First-principles data

Q: What does HSE06 give for Gd1 Li3 Nb20 O32 in P1?
A: The calculated band gap is 0.35 eV.

Q: What does r2SCAN+rVV10 give for Cs2 In2 Sb3 in C2/m?
A: The theoretical density is 4.92 g/cc, the formation energy with respect to competing phases is 144 meV per atom and the E_coh is 2.56 eV per atom.